Task: estimate the HISS result for orthorhombic SrLi$_{2}$AsH (Cmcm, #63).
Answer: electron effective mass 0.74 m_e

Task: estimate the PBEsol result for ZnCd5S5Se (P2).
Answer: electron effective mass 0.11 m_e

Task: estimate the r2SCAN+rVV10 result for VRe2O8 (P-3m1) (remark: doubtful: the gap is so narrow that the bands may be inverted).
Answer: electron effective mass 1.30 m_e

Q: What does MS1 give for monoclinic Cd$_{8}$SeS$_{3}$Te$_{4}$ (Pm, #6)?
A: The electron effective mass is 0.09 m_e.

Q: What does optB88-vdW give for monoclinic ordered Hf$_{0.25}$Zr$_{0.75}$Cl$_{2}$ (Cm, #8) (remark: doubtful)?
A: The electron effective mass is 0.69 m_e.

Task: estimate the GAM result for Zr4Rh4Sb3As (P-43m).
Answer: electron effective mass 0.37 m_e

Q: What does rVV10 give for an ultrathin sheet of hexagonal NiCl$_{2}$ (nickel chloride) (P6$_{3}$mc, #186) (3-layer)?
A: The electron effective mass is 1.21 m_e.

Q: What does r2SCAN+D3(BJ) give for an ultrathin sheet of monoclinic InSbS (Cm, #8) (1-layer)?
A: The electron effective mass is 0.70 m_e.